DFT results

1. ordered Mo0.5W0.5O3 [P1, no. 1]: PBEsol mass density 5.627 g/cm3, average nearest-neighbor distance ⟨d_NN⟩ 1.789 Å, a-axis lattice constant 5.376 Å, b lattice parameter 5.380 Å, c-axis lattice parameter 5.398 Å, mean separation ⟨d⟩ between molybdenum and its 3 closest neighbors 1.782 Å